compound; system; theory; remark; result
freestanding (001)-oriented Hf0.5Zr0.5O2 thin film 2 cation layers thick, cut from the ferroelectric orthorhombic Pca2_1 phase; polar axis c, Hf and Zr in alternate planes, 1×2 cell, with 1 × (O²⁻ added on the positive face and O²⁻ taken off on the negative face) per 53 Å² cell, faces named by its polarization as cut; one-shot HSE06 on r2SCAN+rVV10 orbitals and geometries; "not checked against measurements; the film left that phase as it relaxed, and what it became depends on the search; rough, as the bare film leaves this phase"; energy change from the bare film (per pair of charges put on the faces, negative if favorable) -0.855 eV
freestanding (011)-oriented ZrO2 thin film 6 cation layers thick, cut from the ferroelectric orthorhombic Pca2_1 phase; polar axis c, 1×2 cell, with 1 × (O²⁻ added on the positive face and O²⁻ taken off on the negative face) per 76 Å² cell; r2SCAN+rVV10; "not checked against measurements; rough, as the bare film leaves this phase"; energy change from the bare film (per pair of charges put on the faces, negative if favorable) 2.562 eV
unsupported 8-cation-layer HfO2 (100) slab cleaved from the tetragonal P42/nmc phase; indexed on a 3.6 × 3.6 × 5.2 Å cell, with 4 H2O taken up on each face per 37 Å² cell; r2SCAN+rVV10; "this method missed its lab check; it may have no barrier to the lower form; rough, as the bare film leaves this phase; only metastable"; energy change from the bare film (per H2O taken up, negative if favorable) -1.238 eV